Simulation summary

We ran LDA on AgYPo2 (Fd-3m) (remark: doubtful: it includes the strain energy of another functional's geometry) and found that its E − E(R-3m ordering) is 1.763 meV per atom.
We ran N12 on CaZrN2 (P4/mmm) (ordering with P2/m symmetry, 67% of pairs unlike) (remark: doubtful: it includes the strain energy of another functional's geometry) and found that its E − E(R-3m ordering) is 236.9 meV per atom.
When La2AsBi (P4/mmm) is calculated with RPA@r2SCAN, the E − E(R-3m ordering) is 42.66 meV per atom.
When ordered Sn0.5Ge0.5Se (Imma) is calculated with r²SCAN, the E − E(R-3m ordering) is 13.00 meV per atom.
When CaGeTe2 (Imma) is calculated with GGA-PBEsol, the E − E(R-3m ordering) is -4.880 meV per atom.
When Lu2NO (Fd-3m) is calculated with BEEF-vdW (remark: doubtful: it includes the strain energy of another functional's geometry), the E − E(R-3m ordering) is 0.334 meV per atom.
We ran r2SCAN+SOC on Ba4AgAu2Bi (R3m) (ordering with R3m symmetry, 75% of pairs unlike) (remark: doubtful: it includes the strain energy of another functional's geometry) and found that its E − E(R-3m ordering) is -0.554 meV per atom.
When LiSmS2 (P4/mmm) is calculated with MACE-MPA-0 (machine-learned potential), the E − E(R-3m ordering) is 67.47 meV per atom.
When ThBi (Imma) is calculated with HSE (remark: doubtful: it includes the strain energy of another functional's geometry), the E − E(R-3m ordering) is -70.00 meV per atom.
We ran BEEF-vdW on IrCo2AgAl4 (C2/m) (ordered variant in C2/m) (remark: doubtful: it includes the strain energy of another functional's geometry) and found that its E − E(R-3m ordering) is -4.788 meV per atom.
We ran SG4 on La2InTe (Imma) (remark: doubtful: it includes the strain energy of another functional's geometry) and found that its E − E(R-3m ordering) is 10.25 meV per atom.
We ran PBE0 on InSbTe2 (Fd-3m) (remark: doubtful: it includes the strain energy of another functional's geometry) and found that its E − E(R-3m ordering) is 2.960 meV per atom.
We ran PET-OMat-S (machine-learned potential) on TiAg (Imma) and found that its E − E(R-3m ordering) is 26.13 meV per atom.
We ran HSE03 on ordered Zr0.25Ti0.75S2 (C2/m) (remark: doubtful: it includes the strain energy of another functional's geometry) and found that its E − E(R-3m ordering) is 0.042 meV per atom.
We ran HSE on SrScS2 (Imma) (ordered variant in P-1) (remark: doubtful: it includes the strain energy of another functional's geometry) and found that its E − E(R-3m ordering) is 78.66 meV per atom.
We ran RPA@r2SCAN on Au2SnSb (P4/mmm) and found that its E − E(R-3m ordering) is -6.672 meV per atom.
We ran BLYP on Ba2Ir3Pt (C2/c) (remark: doubtful: it includes the strain energy of another functional's geometry) and found that its E − E(R-3m ordering) is -1.277 meV per atom.
We ran WC on InGeTe2 (P4/mmm) (remark: doubtful: it includes the strain energy of another functional's geometry) and found that its E − E(R-3m ordering) is 11.57 meV per atom.
When NaHoO2 (C2/m) (ordering with P2/m symmetry, 50% of pairs unlike) is calculated with PET-OMat-S (machine-learned potential), the E − E(R-3m ordering) is -0.622 meV per atom.
When HfTi2Cr2N5 (R3m) (R3m order with 20% unlike pairs) is calculated with MACE-MPA-0 (machine-learned potential), the E − E(R-3m ordering) is 8.617 meV per atom.
When La4AgZn2Al (C2) is calculated with HSE12s (remark: doubtful: it includes the strain energy of another functional's geometry), the E − E(R-3m ordering) is -1.609 meV per atom.
When Zr3TaSe8 (C2/m) is calculated with rev-vdW-DF2 (remark: doubtful: it includes the strain energy of another functional's geometry), the E − E(R-3m ordering) is -0.100 meV per atom.
When copper indium selenide (Cmmm) (ordering with P2/m symmetry, 67% of pairs unlike) is calculated with GAM (remark: doubtful: it includes the strain energy of another functional's geometry), the E − E(R-3m ordering) is -34.33 meV per atom.
When LaLuP2 (P4/mmm) (ordering with P2/m symmetry, 67% of pairs unlike) is calculated with TM (remark: doubtful: it includes the strain energy of another functional's geometry), the E − E(R-3m ordering) is 76.71 meV per atom.
We ran LDA on ordered Hf0.75Zr0.25S2 (P2/m) (remark: doubtful: it includes the strain energy of another functional's geometry) and found that its E − E(R-3m ordering) is -0.049 meV per atom.
We ran LDA on Pb2SnCdTe4 (R3m) (R3m order with 10% unlike pairs) (remark: doubtful: it includes the strain energy of another functional's geometry) and found that its E − E(R-3m ordering) is 2.765 meV per atom.